Calculated properties

## SiO2 (amorphous, OH surface density 4.1/nm²), etch step (*O)3SiF + HF(g) + iPrOH(g) → (*O)2SiF2 + *OH + CH3(CH(CH3)(OH))(g) (HF breaking the Si-O back bond, with iPrOH as the proton's relay), at the Si atom initially bonded to one F (1.58 Å) and three O (1.60, 1.61, 1.63 Å), 1.61 Å bond cleaved, 1.45 nm² surface cell
RPBE//r2SCAN+rVV10 results
remark: r2SCAN+rVV10 missed its lab check on barriers; a higher saddle may lie on the way; one patch of a glass that a learned potential made; one site of one small amorphous model; the reference surface relaxed to a lower form; the surface is metastable, as it has a lower form
activation barrier (from the adsorbed state): 1.15 eV

## clean GaN(0001)-2×2 with Ga adatoms, reaction B(C2H5)3(g) → B(C2H5)2* + C2H5* (dissociative adsorption; B(C2H5)2 goes to the Ga adatom and C2H5 to the Ga rest atom) at an adatom and the nearest rest atom (bare Ga and bare Ga), 1.05 nm² cell
r2SCAN+rVV10 results
remark: this method missed its lab check on barriers
activation barrier (from the adsorbed state): 0.71 eV
transition-state energy (relative to the separated reactants): -0.21 eV
reverse barrier: 0.47 eV
overall barrier (largest rise from any state to a later one): 0.71 eV

## InN(000-1) with H background coverage around the reaction site, reaction C2H5* + H* → C2H6(g) (recombinative desorption) at two neighbouring top atoms (N-C2H5 and N-H), 0.75 ML H coverage, 1.30 nm² surface cell
rev-vdW-DF2//r2SCAN+rVV10 results
remark: r2SCAN+rVV10 missed its lab check on barriers; a spin crossing wasn't calculated; its electronic state is in doubt
activation barrier: 3.81 eV
reverse barrier (from the adsorbed products): 0.17 eV

## otherwise hydrogen-terminated Ge(110) surface, reaction SbCl3(g) → SbCl2* + Cl* (dissociative adsorption) at two bonded surface atoms (bare Ge and bare Ge), 1.36 nm² simulation cell
r2SCAN+rVV10 results
remark: this method missed its lab check on barriers; no saddle was found; the barrier from the intact adsorbed state is unknown
activation barrier (from the start of the path): 0.00 eV

## β-phase Ga2O3(010) surface after hydroxylation, with areal densities of 5.8 nm⁻² for terminal OH and 5.8 nm⁻² for bridging OH, reaction O-H* + Ga(acac)3 → O-Ga(acac)2* + Hacac (first ligand exchange), 1.37 nm² simulation cell
r2SCAN+rVV10 results
remark: this method missed its lab check on barriers
activation barrier (from the adsorbed state): 0.86 eV
transition-state energy (relative to the separated reactants): -0.57 eV
reverse barrier (from the adsorbed state): 0.92 eV

## dimer-reconstructed Si(100)-(2×1) surface with each dimer atom capped by one Cl, etch step (*O)2(*SiCl)SiCl + Cl(g) → (*O)(*SiCl)SiCl2 + *O• (Cl• breaking the Si-O back bond, from the Si side; O inserted in two of its back bonds), in-plane supercell area: 1.18 nm2
HSE06-D3(BJ)//r2SCAN+rVV10 results
remark: this method missed its lab check on barriers; a lower path may exist; any barrier to the etchant's arrival is left out; its electronic state is in doubt; other bonds change too; semilocal DFT tends to lower or remove radicals' barriers; the saddle covers only a later part of the step
activation barrier (from the start of the path): 0.08 eV

## amorphous HfO2 (6.7 F nm⁻²), ligand transfer F* + SiCl3(CH3) → Cl* + SiFCl2(CH3), which hands Cl to a top Hf atom (originally bonded to 5 F and 1 O), in-plane supercell area: 1.19 nm2
HSE06-D3(BJ)//r2SCAN+rVV10 results
remark: r2SCAN+rVV10 missed its lab check on barriers; one patch of a glass that a learned potential made; the barrier may be largely the molecule's release from another site; the surface is metastable, as it has a lower form
activation barrier (from the adsorbed state): 0.91 eV
transition-state energy (relative to the separated reactants): 0.07 eV
reverse barrier (from the adsorbed products): 0.88 eV
overall barrier (largest rise from any state to a later one, desorption included): 0.91 eV

## bare GaSb(110), etch step (*Sb)2(*SbH)GaCl → the surface without it + GaCl(g) (GaCl leaving; once the site has reacted with 1 HCl), 1.58 nm² cell
RPBE//r2SCAN+rVV10 results
remark: not checked against measurements; it's only for a move to another site; the saddle may be that of another motion
activation barrier: 1.47 eV
reverse barrier (from the adsorbed products): 0.93 eV
overall barrier (largest rise from any state to a later one, desorption included): 1.47 eV

## glassy HfSiO4, reaction Hf-O + H2S → Hf-SH + H-O of one molecule with one Hf-O bond, bond with the minimum transition-state energy among those sampled
r2SCAN on r2SCAN+rVV10 geometries results
remark: barely checked against measurements; a learned potential made the glass; probably about 0.2 eV too low, to judge by coupled cluster on molecules; the search is unsure in glasses with a metal; the attacked bond doesn't fully break; a higher saddle may lie on the way
activation barrier (from the molecule's lowest state beside the bond): 0.72 eV

## chlorine-covered germanium (001) 2×1 surface, reaction SiH4(g) + Cl* → SiH3* + HCl(g) (exchange with a surface group; the two bonds swap partners) at a surface Sn atom next to Ge, 2.56 nm² simulation cell
r2SCAN+rVV10 results
remark: not checked against measurements
activation barrier (from the adsorbed state): 1.61 eV
transition-state energy (relative to the separated reactants): 1.43 eV
reverse barrier (from the adsorbed products): 1.33 eV
overall barrier (largest rise from any state to a later one, desorption included): 1.61 eV

## otherwise clean InAs(001)-β2(2×4), reaction C2H5* + H* → C2H6(g) (recombinative desorption) at a threefold atom at the trench's edge and the dimer atom that it bears (In-C2H5 and As-H), 2.96 nm² cell
r2SCAN+rVV10 results
remark: this method missed its lab check on barriers; a higher saddle may lie on the way
activation barrier: 1.58 eV
reverse barrier (from the adsorbed products): 2.19 eV

## (111) BaF2, ligand transfer F* + BCl3 → Cl* + BFCl2, which hands Cl to a top Ba atom (originally bonded to 7 F), in-plane supercell area: 1.48 nm2
ωB97M-V//r2SCAN+rVV10 results
remark: r2SCAN+rVV10 missed its lab check on barriers; a lower path may exist; the saddle may be that of another motion
activation barrier (from the adsorbed state): 0.49 eV
transition-state energy (relative to the separated reactants): -1.23 eV
reverse barrier (from an intermediate): 0.13 eV